Simulation summary

According to PET-OMat-S (machine-learned potential), Ga2Al3InPAs5 (space group Cm, No. 8) has a formation energy of -0.39 eV per atom.

At the AM05 level, Ni5Ir5La2 (space group Pmmm, No. 47) shows a formation energy of -0.37 eV per atom.

At the DFT-PBEsol level, Zn3NiCo2Ir3Y6 (space group Imm2, No. 44) shows a formation energy of -0.56 eV per atom.

At the BLYP level, V5Ge (space group Cmmm, No. 65) (remark: doubtful: it includes the strain energy of another functional's geometry) shows a formation energy of -0.07 eV per atom.

According to DFT-PBEsol, Ru4Pd4Sb3As (space group P-43m) has a formation energy of -0.06 eV per atom.

At the hybrid DFT (HSE06) level, ZnLaSi (space group I41md, No. 109) (remark: doubtful: it includes the strain energy of another functional's geometry) shows a formation energy of -0.70 eV per atom.

At the DFT (r2SCAN) level, ordered In0.2Al0.8P0.2Sb0.8 (space group I-4, No. 82) shows a formation energy of -0.32 eV per atom.

According to DFT (r2SCAN), PtSc6Se2 (space group P-62m, No. 189) has a formation energy of -1.09 eV per atom.

According to hybrid DFT (HSE06), Al3TaTi2 (space group Cmmm, No. 65) (remark: doubtful: it includes the strain energy of another functional's geometry) has a formation energy of -0.41 eV per atom.

According to DFT (r2SCAN), Cd2KF5 (space group Immm, No. 71) has a formation energy of -2.60 eV per atom.

At the DFT (LDA) level, Ru2CoTi3Si3 (space group Amm2, No. 38) (remark: doubtful: it includes the strain energy of another functional's geometry) shows a formation energy of -0.85 eV per atom.

According to hybrid DFT (HSE06), NbTi2Se6 (space group C2/m) (remark: doubtful: it includes the strain energy of another functional's geometry) has a formation energy of -1.15 eV per atom.

According to BEEF-vdW, ordered Ta0.625Nb0.375 (space group P4/mmm, No. 123) (remark: doubtful: it includes the strain energy of another functional's geometry) has a formation energy of 0.00 eV per atom.

According to rev-vdW-DF2, USSe (space group Pnma) (remark: doubtful: it includes the strain energy of another functional's geometry) has a formation energy of -1.39 eV per atom.

According to PET-OMAD-S (machine-learned potential), HfZr7N4 (space group P3m1) has a formation energy of -1.38 eV per atom.

At the r2SCAN+D3(BJ) level, Sn6SiO8 (space group F-43m, No. 216) (remark: doubtful: it includes the strain energy of another functional's geometry) shows a formation energy of -1.75 eV per atom.

According to hybrid DFT (HSE06), ordered La2TiN2Te1.5S0.5 (space group Amm2, No. 38) has a formation energy of -1.78 eV per atom.

According to DFT-PBEsol, Ta3B2 (space group P4/mbm) has a formation energy of -0.72 eV per atom.

According to r2SCAN+SOC, WRe4Ta2 (space group C2/m, No. 12) (remark: doubtful: it includes the strain energy of another functional's geometry) has a formation energy of -0.13 eV per atom.

At the DFT (r2SCAN) level, ZrCuAl (space group P-62m) shows a formation energy of -0.48 eV per atom.

According to r2SCAN+rVV10+SOC, a sheet of Hf2Ti2SnS10 (space group C2/m) (1 layer) (remark: doubtful: it includes the strain energy of another functional's geometry) has a formation energy of -1.41 eV per atom.

At the DFT (LDA) level, YAgCu (space group I4mm) (remark: doubtful: it includes the strain energy of another functional's geometry) shows a formation energy of -0.22 eV per atom.

At the AM05 level, GaY3S6 (space group Cmc21, No. 36) (remark: doubtful: it includes the strain energy of another functional's geometry) shows a formation energy of -1.86 eV per atom.

At the DFT (r2SCAN) level, InPtRh2 (space group I4/mmm, No. 139) shows a formation energy of -0.25 eV per atom.

At the rSCAN level, Mo3As (space group Pm-3n, No. 223) shows a formation energy of -0.03 eV per atom.

At the MACE-MPA-0 (machine-learned potential) level, FeCoNi3 (space group Cm) shows a formation energy of -0.04 eV per atom.

According to AM05, ZnInLaTe3 (space group P21/m, No. 11) (remark: doubtful: it includes the strain energy of another functional's geometry) has a formation energy of -0.74 eV per atom.

At the WC level, V5B2C (space group I4/mcm, No. 140) (remark: doubtful: it includes the strain energy of another functional's geometry) shows a formation energy of -0.60 eV per atom.

According to r2SCAN+SOC, AuCu2RuLa4 (space group Pmm2, No. 25) has a formation energy of -0.38 eV per atom.

According to DFT (r2SCAN), Ir2Y5Sb (space group I4/mcm, No. 140) has a formation energy of -0.93 eV per atom.

According to r2SCAN+rVV10, NiPt2TiZr2Ge3 (space group Imm2, No. 44) has a formation energy of -0.96 eV per atom.

At the TM level, Sn4AgRh2 (space group R-3m, No. 166) (remark: doubtful: it includes the strain energy of another functional's geometry) shows a formation energy of -0.36 eV per atom.